Relaxed structures from a DFT study of these cases:
- tricarbonyl(trimethylenemethane)ruthenium adsorbed on a full inhibitor layer of butanethiol (bound by BuSH + F* → C4H9S* + HF; 4.2 per nm²) on amorphous HfO2 with 6.7 F per nm²
- the reaction [C4H9S]* + Ru(tmm)(CO)3 → [C4H9S]Ru(tmm)(CO)2* + CO (Ru(tmm)(CO)3 = tricarbonyl(trimethylenemethane)ruthenium) at a full inhibitor layer of butanethiol (bound by BuSH + F* → C4H9S* + HF; 4.2 per nm²) on amorphous HfO2 with 6.7 F per nm²
- the reaction Ru(tmm)(CO)3 → Ru(tmm)(CO)2* + CO (Ru(tmm)(CO)3 = tricarbonyl(trimethylenemethane)ruthenium) at a full inhibitor layer of butanethiol (bound by BuSH + F* → C4H9S* + HF; 4.2 per nm²) on amorphous HfO2 with 6.7 F per nm²
- tricarbonyl(trimethylenemethane)ruthenium adsorbed on a full inhibitor layer of butanethiol (bound by BuSH + F* → C4H9S* + HF; 4.2 per nm²), less one molecule per cell, on amorphous HfO2 with 6.7 F per nm²
- the reaction Ru(tmm)(CO)3 → Ru(tmm)(CO)2* + CO (Ru(tmm)(CO)3 = tricarbonyl(trimethylenemethane)ruthenium) at a full inhibitor layer of butanethiol (bound by BuSH + F* → C4H9S* + HF; 4.2 per nm²), less one molecule per cell, on amorphous HfO2 with 6.7 F per nm²
- the reaction [C4H9S]* + Ru(tmm)(CO)3 → [C4H9S]Ru(tmm)(CO)2* + CO (Ru(tmm)(CO)3 = tricarbonyl(trimethylenemethane)ruthenium) at a full inhibitor layer of butanethiol (bound by BuSH + F* → C4H9S* + HF; 4.2 per nm²), less one molecule per cell, on amorphous HfO2 with 6.7 F per nm²

They can include metastable forms and reference structures, such as a clean host or a free molecule. Learned potentials proposed many of the starting structures, and made any amorphous part.

A slab (C23F4H48Hf28O58RuS4), relaxed in r2SCAN+rVV10 with the first 49 atoms held:
166
Lattice="11.0452 0 0 -0.3012 10.8186 0 0 0 35" pbc="T T F"
H 3.936 6.808 6
O 4.147 7.473 6.655
H 0.503 1.544 7.021
H 2.618 3.776 7.005
O 1.034 0.885 7.479
O 1.971 3.436 7.627
H 6.892 8.544 7.691
O 1.544 9.102 7.869
O 9.528 8.735 8.066
Hf 3.057 7.979 8.209
H 4.377 10.627 8.22
O 2.018 6.307 8.3
O 4.565 9.685 8.311
O 6.901 8.257 8.61
Hf -0.088 9.996 8.559
O 10.165 4.413 8.75
Hf 2.333 1.742 8.914
O 4.261 1.958 8.916
Hf 1.026 4.792 8.981
H 6.879 6.044 8.958
O 9.872 0.572 9.287
O 6.962 5.309 9.578
O 7.571 2.533 9.751
Hf 8.725 8.243 9.782
O 1.72 0.124 9.932
Hf 5.617 9.168 10.042
O 1.548 3.061 10.13
Hf 8.717 4.309 10.109
O 3.958 7.954 10.117
Hf 5.618 2.347 10.356
O 9.403 6.454 10.389
O 10.53 9.066 10.431
O 5.564 0.263 10.567
Hf 8.797 1.012 10.78
O 7.66 9.826 10.836
O 0.983 5.385 10.872
O 5.046 4.194 10.951
O 6.887 7.56 10.973
O 9.74 2.813 11.216
Hf 6.206 5.764 11.69
O 1.466 8.172 11.661
Hf 0.733 10.249 11.7
Hf -0.152 6.857 11.828
Hf 0.517 3.438 11.92
O 7.726 4.499 11.956
O 4.279 2.079 12.061
O 6.846 1.814 12.203
Hf 3.387 7.977 12.179
O 5.192 9.052 12.168
O 9.97 0.191 12.254
O 1.008 1.502 12.353
O 4.174 6.147 12.355
O 10.275 5.039 12.598
O 2.799 10.194 12.584
Hf 5.132 0.312 12.677
Hf 7.365 8.698 12.744
Hf 4.034 3.962 12.8
O 9.392 8.116 12.802
O 2.052 4.138 13.197
O 6.817 6.851 13.412
O 6.666 10.44 13.525
Hf 7.385 3.179 13.597
O 5.778 4.388 13.623
O 0.418 9.908 13.711
O 0.398 6.837 13.911
Hf 10.765 1.078 13.983
O -0.03 3.154 14.206
O 8.839 1.798 14.291
O 2.982 8.089 14.251
O 4.409 0.157 14.638
O 3.804 2.798 14.557
Hf 10.282 5.126 14.579
Hf 10.126 8.61 14.741
O 8.284 4.741 14.806
Hf 2.203 10.088 14.753
O 7.87 8.685 14.933
O 6.455 1.883 14.996
Hf 7.88 0.234 15.144
O 1.54 1.2 15.059
Hf 1.92 3.31 15.119
Hf 7.502 6.629 15.283
O 9.57 10.525 15.336
Hf 1.903 6.832 15.386
O 3.325 5.25 15.493
O 9.502 6.824 15.592
O 0.83 5.016 15.831
O 0.887 8.592 15.808
F 5.468 6.979 15.879
Hf 4.681 1.686 15.97
H 10.277 2.943 16.673
F 5.372 3.536 16.776
F 2.895 2.773 16.892
Hf 4.571 5.414 17.003
S 3.137 10.544 17.152
H 7.931 3.705 17.299
S 6.775 0.417 17.399
C 10.263 2.445 17.649
H 5.488 9.051 17.606
H 0.087 10.479 17.588
H 0.07 1.766 17.686
H 9.356 1.837 17.682
H 9.892 5.261 17.666
S 2.977 7.297 17.744
S 7.067 5.886 17.752
H 7.189 9.062 18.123
C 8.005 4.368 18.161
C 6.237 9.593 18.184
H 0.868 9.113 18.329
C 2.277 0.128 18.504
H 2.108 1.206 18.478
C 9.449 4.704 18.5
C 0.669 10.178 18.464
H 0.768 6.839 18.552
F 4.069 4.75 18.75
C 10.302 3.468 18.78
H 1.841 5.453 18.832
H 8.94 10.235 18.845
H 0.289 3.798 18.94
C 1.762 6.537 18.895
H 7.493 3.893 19.002
O 4.577 2.02 19.154
H 9.471 5.381 19.361
H 9.604 8.686 19.378
H 2.516 10.719 19.428
C 5.796 9.744 19.629
C 9.524 9.749 19.631
H 4.8 10.2 19.646
H 9.981 2.993 19.713
C -0.147 10.393 19.734
H 5.122 7.713 19.817
H 0.041 0.647 19.932
H 6.47 10.436 20.147
C 5.04 2.309 20.158
C 2.024 7.031 20.306
H 2.007 8.127 20.316
H 5.79 5.269 20.367
H 6.764 7.969 20.366
C 5.762 8.411 20.367
H 3.035 6.736 20.606
H 8.961 9.834 20.562
H 0.401 9.983 20.591
H 0.002 6.799 21.002
H 3.638 4.664 21.342
C 6.274 4.944 21.28
H 1.019 5.396 21.283
C 1.009 6.493 21.308
H 7.329 5.174 21.378
O 8.529 1.628 21.535
C 7.476 2.067 21.657
C 5.256 8.567 21.794
H 4.244 8.98 21.809
Ru 5.74 2.839 21.853
C 4.148 4.362 22.249
H 5.234 7.609 22.318
H 5.895 9.246 22.365
C 5.488 4.811 22.466
C 1.295 6.985 22.72
H 1.254 8.076 22.767
C 4.947 1.427 22.869
H 2.293 6.68 23.043
H 3.527 4.134 23.107
H 0.573 6.593 23.438
O 4.444 0.621 23.508
C 6.161 4.215 23.579
H 7.212 4.428 23.725
H 5.592 3.985 24.471

A slab (C23F4H48Hf28O58RuS4), relaxed in r2SCAN+rVV10 with the first 49 atoms held:
166
Lattice="11.0452 0 0 -0.3012 10.8186 0 0 0 35" pbc="T T F"
H 3.936 6.808 6
O 4.147 7.473 6.655
H 0.503 1.544 7.021
H 2.618 3.776 7.005
O 1.034 0.885 7.479
O 1.971 3.436 7.627
H 6.892 8.544 7.691
O 1.544 9.102 7.87
O 9.528 8.735 8.066
Hf 3.057 7.979 8.209
H 4.377 10.627 8.22
O 2.018 6.307 8.3
O 4.565 9.685 8.311
O 6.901 8.257 8.61
Hf -0.088 9.996 8.559
O 10.165 4.413 8.75
Hf 2.333 1.742 8.914
O 4.261 1.958 8.916
Hf 1.026 4.792 8.981
H 6.879 6.044 8.958
O 9.872 0.572 9.287
O 6.962 5.309 9.578
O 7.571 2.533 9.751
Hf 8.725 8.243 9.782
O 1.72 0.124 9.932
Hf 5.617 9.168 10.042
O 1.548 3.061 10.13
Hf 8.717 4.309 10.109
O 3.958 7.954 10.117
Hf 5.618 2.347 10.356
O 9.403 6.454 10.389
O 10.53 9.066 10.431
O 5.564 0.263 10.567
Hf 8.797 1.012 10.78
O 7.66 9.826 10.836
O 0.983 5.385 10.872
O 5.046 4.194 10.951
O 6.887 7.56 10.973
O 9.74 2.813 11.216
Hf 6.206 5.764 11.69
O 1.466 8.172 11.661
Hf 0.733 10.249 11.7
Hf -0.152 6.857 11.828
Hf 0.517 3.438 11.92
O 7.726 4.499 11.956
O 4.279 2.079 12.061
O 6.846 1.814 12.203
Hf 3.387 7.977 12.179
O 5.192 9.052 12.168
O 9.97 0.192 12.254
O 1.008 1.502 12.353
O 4.173 6.146 12.354
O 10.276 5.04 12.599
O 2.798 10.191 12.581
Hf 5.135 0.311 12.672
Hf 7.364 8.698 12.748
Hf 4.033 3.963 12.799
O 9.391 8.114 12.803
O 2.052 4.137 13.199
O 6.809 6.852 13.413
O 6.667 10.442 13.528
Hf 7.388 3.181 13.595
O 5.777 4.386 13.623
O 0.417 9.907 13.712
O 0.399 6.84 13.915
Hf 10.763 1.077 13.982
O -0.03 3.153 14.203
O 8.837 1.798 14.292
O 2.982 8.087 14.254
O 4.41 0.153 14.626
O 3.8 2.803 14.558
Hf 10.284 5.129 14.58
Hf 10.125 8.608 14.743
O 8.286 4.744 14.795
Hf 2.204 10.085 14.75
O 7.867 8.683 14.934
O 6.456 1.893 15.001
O 1.541 1.198 15.058
Hf 1.916 3.306 15.12
Hf 7.878 0.235 15.15
Hf 7.497 6.624 15.283
O 9.567 10.524 15.335
Hf 1.904 6.835 15.398
O 3.336 5.256 15.498
O 9.498 6.822 15.593
O 0.837 5.015 15.828
O 0.89 8.594 15.81
F 5.452 6.977 15.891
Hf 4.681 1.679 15.953
H 10.248 2.962 16.641
F 5.319 3.512 16.836
F 2.882 2.77 16.901
Hf 4.563 5.421 17.015
H 7.94 3.677 17.195
S 3.142 10.544 17.154
S 6.752 0.401 17.396
H 0.07 10.536 17.544
H 0.132 1.813 17.604
H 9.418 1.773 17.632
C 10.285 2.439 17.603
H 5.461 9.032 17.591
H 9.862 5.241 17.677
S 7.053 5.832 17.72
S 2.953 7.266 17.784
H 7.191 9.02 18.002
C 7.983 4.301 18.088
C 6.246 9.549 18.144
H 0.814 9.167 18.315
H 2.105 1.239 18.417
H 0.726 6.596 18.398
C 0.64 10.239 18.429
C 2.262 0.162 18.474
C 9.405 4.655 18.484
C 10.277 3.434 18.759
F 4.078 4.741 18.804
H 8.922 10.157 18.843
H 7.449 3.787 18.89
C 1.694 6.504 18.9
H 0.25 3.784 18.956
H 1.929 5.446 19.016
H 4.556 1.939 19.152
H 9.376 5.303 19.363
H 2.482 10.771 19.412
H 9.671 8.709 19.53
C 5.906 9.651 19.619
H 9.94 2.937 19.675
C 9.537 9.787 19.669
H 4.905 10.084 19.727
C -0.17 10.506 19.693
H 11.019 0.765 19.81
H 5.281 7.601 19.884
C 4.971 2.066 20.147
H 2.341 2.649 20.063
H 1.456 8.275 20.091
H 6.598 10.351 20.099
C 1.672 7.214 20.242
H 6.979 7.881 20.204
H 5.976 1.697 20.296
C 5.981 8.311 20.34
H 10.716 6.537 20.643
H 8.976 9.935 20.594
H 0.412 10.195 20.568
H 2.664 7.162 20.698
C 2.812 2.752 21.034
Ru 4.592 4.128 20.95
C 6.344 4.791 21.076
C 0.627 6.606 21.173
C 4.084 2.152 21.257
O 7.428 5.14 21.268
H 0.919 5.579 21.42
C 5.678 8.461 21.824
H 2.154 2.919 21.877
H 4.657 8.816 21.986
C 3.891 5.413 22.118
H 0.079 8.425 22.21
H 6.357 9.182 22.287
C 0.437 7.42 22.446
H 5.788 7.514 22.353
C 4.736 2.622 22.463
H 5.745 2.283 22.664
O 3.48 6.052 22.987
H 1.375 7.515 22.994
H 10.75 6.954 23.106
H 4.127 2.802 23.341
O 6.544 5.446 27.221
C 7.063 6.189 27.889

A slab (C22F4H48Hf28O57RuS4), relaxed in r2SCAN+rVV10 with the first 49 atoms held:
164
Lattice="11.0452 0 0 -0.3012 10.8186 0 0 0 35" pbc="T T F"
H 3.936 6.808 6
O 4.147 7.473 6.655
H 0.503 1.544 7.021
H 2.618 3.776 7.005
O 1.034 0.885 7.479
O 1.971 3.436 7.627
H 6.892 8.544 7.691
O 1.544 9.102 7.869
O 9.528 8.735 8.066
Hf 3.057 7.979 8.209
H 4.377 10.627 8.22
O 2.018 6.307 8.3
O 4.565 9.685 8.311
O 6.901 8.257 8.61
Hf -0.088 9.996 8.559
O 10.165 4.413 8.75
Hf 2.333 1.742 8.914
O 4.261 1.958 8.916
Hf 1.026 4.792 8.981
H 6.879 6.044 8.958
O 9.872 0.572 9.287
O 6.962 5.309 9.578
O 7.571 2.533 9.751
Hf 8.725 8.243 9.782
O 1.72 0.124 9.932
Hf 5.617 9.168 10.042
O 1.548 3.061 10.13
Hf 8.717 4.309 10.109
O 3.958 7.954 10.117
Hf 5.618 2.347 10.356
O 9.403 6.454 10.389
O 10.53 9.066 10.431
O 5.564 0.263 10.567
Hf 8.797 1.012 10.78
O 7.66 9.826 10.836
O 0.983 5.385 10.872
O 5.046 4.194 10.951
O 6.887 7.56 10.973
O 9.74 2.813 11.216
Hf 6.206 5.764 11.69
O 1.466 8.172 11.661
Hf 0.733 10.249 11.7
Hf -0.152 6.857 11.828
Hf 0.517 3.438 11.92
O 7.726 4.499 11.956
O 4.279 2.079 12.061
O 6.846 1.814 12.203
Hf 3.387 7.977 12.179
O 5.192 9.052 12.168
O 9.969 0.191 12.254
O 1.008 1.502 12.353
O 4.173 6.145 12.354
O 10.276 5.04 12.598
O 2.798 10.191 12.581
Hf 5.134 0.311 12.672
Hf 7.364 8.698 12.748
Hf 4.033 3.963 12.799
O 9.391 8.114 12.803
O 2.052 4.137 13.199
O 6.808 6.852 13.413
O 6.666 10.442 13.528
Hf 7.388 3.181 13.595
O 5.777 4.385 13.623
O 0.417 9.907 13.711
O 0.4 6.839 13.915
Hf 10.763 1.076 13.982
O -0.031 3.153 14.203
O 8.837 1.797 14.292
O 2.983 8.087 14.253
O 4.409 0.154 14.627
O 3.8 2.803 14.559
Hf 10.285 5.129 14.579
Hf 10.125 8.607 14.743
O 8.287 4.744 14.794
Hf 2.204 10.085 14.751
O 7.868 8.683 14.934
O 6.457 1.894 15.004
O 1.541 1.198 15.058
Hf 1.916 3.304 15.121
Hf 7.878 0.234 15.151
Hf 7.498 6.624 15.283
O 9.568 10.523 15.335
Hf 1.906 6.835 15.396
O 3.338 5.256 15.499
O 9.499 6.822 15.593
O 0.837 5.015 15.827
O 0.891 8.594 15.809
F 5.455 6.98 15.895
Hf 4.681 1.679 15.954
H 10.288 2.952 16.651
F 5.315 3.512 16.84
F 2.878 2.77 16.903
Hf 4.564 5.423 17.015
H 7.947 3.674 17.177
S 3.142 10.543 17.154
S 6.753 0.396 17.396
H 0.119 1.777 17.633
H 9.405 1.774 17.611
C 10.286 2.422 17.61
H 5.455 9.031 17.595
H 0.071 10.506 17.555
H 9.871 5.223 17.686
S 7.057 5.824 17.716
S 2.951 7.266 17.782
H 7.189 9.011 17.991
C 7.983 4.289 18.077
C 6.247 9.543 18.143
H 0.834 9.147 18.326
H 2.094 1.23 18.418
H 0.72 6.611 18.392
C 0.648 10.216 18.439
C 2.262 0.154 18.478
C 9.402 4.637 18.487
C 10.265 3.411 18.771
F 4.082 4.75 18.809
H 7.442 3.768 18.87
C 1.689 6.494 18.887
H 8.933 10.103 18.856
H 0.236 3.755 18.985
H 1.909 5.43 18.977
H 4.526 1.956 19.119
H 9.367 5.284 19.367
H 2.488 10.772 19.414
H 9.7 8.663 19.54
C 5.919 9.642 19.621
H 9.91 2.911 19.679
C 9.553 9.739 19.681
H 4.92 10.075 19.738
C -0.162 10.474 19.705
H 11.015 0.731 19.824
H 5.294 7.592 19.889
H 2.327 2.675 20.048
C 4.95 2.058 20.112
H 1.469 8.239 20.118
H 6.616 10.34 20.097
H 5.949 1.668 20.248
C 1.683 7.174 20.244
H 6.996 7.868 20.189
C 6 8.3 20.338
H 10.732 6.478 20.645
H 8.991 9.879 20.607
H 0.424 10.168 20.578
H 2.679 7.108 20.689
Ru 4.6 4.112 20.945
C 2.804 2.757 21.019
C 6.361 4.752 21.072
C 4.069 2.139 21.228
C 0.645 6.55 21.172
O 7.449 5.088 21.265
H 0.946 5.522 21.407
C 5.716 8.446 21.826
H 2.151 2.919 21.868
H 4.697 8.8 22.002
C 3.922 5.396 22.129
H 0.083 8.354 22.228
H 6.4 9.167 22.282
C 4.731 2.585 22.437
H 5.834 7.498 22.352
C 0.454 7.351 22.453
H 5.738 2.231 22.63
O 3.528 6.034 23.006
H 1.394 7.452 22.996
H 10.777 6.87 23.114
H 4.129 2.76 23.321

A slab (C16F4H42Hf28O55S4), relaxed in r2SCAN+rVV10 with the first 49 atoms held:
149
Lattice="11.0452 0 0 -0.3012 10.8186 0 0 0 30" pbc="T T F"
H 3.936 6.808 6
O 4.147 7.473 6.655
H 0.503 1.544 7.021
H 2.618 3.776 7.005
O 1.034 0.885 7.479
O 1.971 3.436 7.627
H 6.892 8.544 7.691
O 1.544 9.102 7.87
O 9.528 8.735 8.066
Hf 3.057 7.979 8.209
H 4.377 10.627 8.22
O 2.018 6.307 8.3
O 4.565 9.685 8.312
O 6.901 8.257 8.61
Hf -0.088 9.996 8.559
O 10.165 4.413 8.75
Hf 2.333 1.742 8.914
O 4.261 1.958 8.916
Hf 1.026 4.792 8.981
H 6.879 6.044 8.958
O 9.872 0.572 9.287
O 6.962 5.309 9.578
O 7.571 2.533 9.751
Hf 8.725 8.243 9.782
O 1.72 0.124 9.932
Hf 5.617 9.168 10.042
O 1.548 3.061 10.13
Hf 8.717 4.309 10.109
O 3.958 7.954 10.117
Hf 5.618 2.347 10.356
O 9.403 6.454 10.389
O 10.53 9.066 10.431
O 5.564 0.263 10.567
Hf 8.797 1.012 10.78
O 7.66 9.826 10.836
O 0.983 5.385 10.872
O 5.046 4.194 10.951
O 6.887 7.56 10.973
O 9.74 2.813 11.216
Hf 6.206 5.764 11.69
O 1.466 8.172 11.661
Hf 0.733 10.249 11.7
Hf -0.152 6.857 11.828
Hf 0.517 3.438 11.92
O 7.726 4.499 11.956
O 4.279 2.079 12.061
O 6.846 1.814 12.203
Hf 3.387 7.977 12.179
O 5.192 9.052 12.168
O 9.973 0.195 12.253
O 1.01 1.505 12.357
O 4.174 6.148 12.354
O 10.277 5.04 12.605
O 2.8 10.189 12.579
Hf 5.149 0.317 12.669
Hf 7.367 8.695 12.748
Hf 4.028 3.966 12.793
O 9.39 8.116 12.804
O 2.045 4.143 13.198
O 6.818 6.848 13.415
O 6.676 10.441 13.525
Hf 7.383 3.184 13.597
O 5.774 4.388 13.615
O 0.418 9.905 13.711
O 0.391 6.844 13.922
Hf 10.769 1.075 13.987
O -0.033 3.15 14.22
O 8.836 1.794 14.289
O 2.971 8.085 14.255
O 3.795 2.808 14.542
O 4.419 0.166 14.614
Hf 10.273 5.126 14.587
Hf 10.124 8.61 14.748
Hf 2.22 10.086 14.734
O 8.274 4.738 14.816
O 7.863 8.684 14.941
O 6.45 1.884 14.985
O 1.552 1.195 15.06
Hf 1.916 3.316 15.117
Hf 7.876 0.24 15.151
Hf 7.489 6.63 15.292
O 9.564 10.525 15.337
Hf 1.887 6.839 15.405
O 3.309 5.259 15.503
O 9.491 6.822 15.599
O 0.819 5.019 15.836
O 0.878 8.608 15.828
Hf 4.668 1.689 15.945
F 5.455 6.995 15.882
F 5.362 3.553 16.718
H 9.504 2.497 16.85
F 2.906 2.744 16.883
Hf 4.553 5.42 17.02
S 3.139 10.511 17.148
H 0.137 2.878 17.251
H 7.782 3.689 17.278
S 6.763 0.502 17.413
C 10.273 2.393 17.621
H 10.482 1.329 17.734
H 5.537 9.121 17.728
S 7.039 5.9 17.771
S 2.892 7.235 17.815
H 0.883 10.173 17.764
H 1.661 1.046 17.989
H 9.85 5.01 18.008
C 1.96 0.014 18.162
C 7.819 4.298 18.181
H 7.227 9.212 18.268
C 6.259 9.718 18.288
H 1.624 5.292 18.564
C 9.235 4.435 18.712
F 4.067 4.638 18.708
H 0.727 6.814 18.719
C 9.85 3.05 18.929
H 7.172 3.825 18.923
C 1.694 6.331 18.888
H 9.125 2.412 19.446
H 10.719 3.133 19.588
H 9.219 5.001 19.648
C 1.887 10.556 19.637
C 5.779 9.929 19.712
H 4.848 10.504 19.685
H 4.849 8 19.835
H 2.33 9.561 19.752
H 2.911 0.454 20.042
H -0.146 9.949 19.981
H 0.461 0.821 20.329
C 2.104 6.423 20.348
H 6.509 10.535 20.262
C 5.539 8.606 20.431
C 0.585 10.634 20.428
H 3.066 5.921 20.476
H 6.475 8.039 20.482
H 2.25 7.472 20.624
H 0.881 4.761 20.958
H 0.108 6.325 21.15
C 1.061 5.797 21.267
C 4.968 8.803 21.829
H 4.02 9.345 21.788
C 0.775 10.294 21.9
H 1.147 9.273 22.017
H 4.785 7.847 22.323
H 1.802 0.144 22.368
H 5.651 9.38 22.458
H -0.16 10.373 22.455
C 1.495 5.828 22.727
H 2.419 5.264 22.868
H 1.68 6.853 23.057
H 0.736 5.398 23.382

A slab (C16F4H42Hf28O55S4), relaxed in r2SCAN+rVV10 with the first 49 atoms held:
149
Lattice="11.0452 0 0 -0.3012 10.8186 0 0 0 30" pbc="T T F"
H 3.936 6.808 6
O 4.147 7.473 6.655
H 0.503 1.544 7.021
H 2.618 3.776 7.005
O 1.034 0.885 7.479
O 1.971 3.436 7.627
H 6.892 8.544 7.691
O 1.544 9.102 7.87
O 9.528 8.735 8.066
Hf 3.057 7.979 8.209
H 4.377 10.627 8.22
O 2.018 6.307 8.3
O 4.565 9.685 8.312
O 6.901 8.257 8.61
Hf -0.088 9.996 8.559
O 10.165 4.413 8.75
Hf 2.333 1.742 8.914
O 4.261 1.958 8.916
Hf 1.026 4.792 8.981
H 6.879 6.044 8.958
O 9.872 0.572 9.287
O 6.962 5.309 9.578
O 7.571 2.533 9.751
Hf 8.725 8.243 9.782
O 1.72 0.124 9.932
Hf 5.617 9.168 10.042
O 1.548 3.061 10.13
Hf 8.717 4.309 10.109
O 3.958 7.954 10.117
Hf 5.618 2.347 10.356
O 9.403 6.454 10.389
O 10.53 9.066 10.431
O 5.564 0.263 10.567
Hf 8.797 1.012 10.78
O 7.66 9.826 10.836
O 0.983 5.385 10.872
O 5.046 4.194 10.951
O 6.887 7.56 10.973
O 9.74 2.813 11.216
Hf 6.206 5.764 11.69
O 1.466 8.172 11.661
Hf 0.733 10.249 11.7
Hf -0.152 6.857 11.828
Hf 0.517 3.438 11.92
O 7.726 4.499 11.956
O 4.279 2.079 12.061
O 6.846 1.814 12.203
Hf 3.387 7.977 12.179
O 5.192 9.052 12.168
O 9.97 0.195 12.255
O 1.008 1.505 12.358
O 4.172 6.146 12.352
O 10.28 5.038 12.603
O 2.797 10.188 12.578
Hf 5.145 0.316 12.669
Hf 7.365 8.695 12.749
Hf 4.027 3.964 12.795
O 9.389 8.113 12.804
O 2.045 4.142 13.202
O 6.805 6.853 13.419
O 6.673 10.442 13.523
Hf 7.382 3.184 13.597
O 5.772 4.387 13.616
O 0.415 9.904 13.71
O 0.396 6.844 13.922
Hf 10.767 1.076 13.988
O -0.033 3.15 14.229
O 8.836 1.8 14.296
O 2.976 8.083 14.254
O 3.793 2.807 14.548
O 4.411 0.163 14.614
Hf 10.28 5.128 14.584
Hf 10.127 8.611 14.748
Hf 2.213 10.08 14.736
O 8.28 4.747 14.793
O 7.867 8.687 14.939
O 6.445 1.887 14.987
Hf 7.878 0.239 15.147
O 1.544 1.192 15.064
Hf 1.917 3.309 15.125
Hf 7.494 6.63 15.292
O 9.566 10.528 15.34
Hf 1.9 6.837 15.409
O 3.33 5.262 15.528
O 9.495 6.825 15.597
O 0.834 5.018 15.828
O 0.884 8.607 15.825
Hf 4.665 1.679 15.948
F 5.486 7.016 15.952
F 5.334 3.531 16.747
F 2.888 2.72 16.891
H 9.981 2.59 17.004
Hf 4.569 5.419 17.045
H 7.756 3.571 17.064
S 3.158 10.481 17.132
S 6.756 0.469 17.393
H 9.851 5.056 17.457
S 7.109 5.771 17.736
H 5.505 9.111 17.734
S 2.877 7.234 17.828
C 10.199 2.996 18.004
H 0.233 3.189 18.034
C 7.958 4.162 17.958
H 1.045 9.962 18.045
H 1.64 0.895 18.089
H 7.25 9.128 18.076
C 9.456 4.323 18.167
C 6.307 9.661 18.229
C 1.778 10.735 18.292
H 1.7 5.215 18.511
H 0.679 6.661 18.576
F 4.065 4.648 18.732
H 7.473 3.671 18.801
C 1.667 6.259 18.822
H 10.366 1.025 18.898
H 8.765 1.733 19.039
C 9.832 1.962 19.06
H 9.652 4.739 19.161
C 6.01 9.829 19.707
C 2.248 10.605 19.733
H 2.802 9.665 19.837
H 5.123 10.461 19.817
H 4.954 7.968 19.878
H 3.253 0.595 19.961
H 10.083 2.329 20.059
H 6.837 10.361 20.191
C 1.958 6.393 20.305
H 6.653 7.854 20.283
C 5.769 8.489 20.394
H 2.987 6.078 20.497
H 0.354 9.88 20.46
H 1.882 7.446 20.6
H 0.897 0.781 20.69
C 1.103 10.632 20.74
H 1.09 4.502 20.833
H -0.032 5.85 20.928
C 1 5.55 21.141
C 5.422 8.657 21.867
H 4.534 9.282 21.986
C 1.585 10.375 22.161
H 5.22 7.697 22.344
H 2.022 9.378 22.251
H 2.656 0.277 22.447
H 6.239 9.137 22.41
C 1.275 5.676 22.633
H 2.297 5.371 22.867
H 0.772 10.452 22.885
H 1.155 6.71 22.967
H 0.597 5.056 23.22
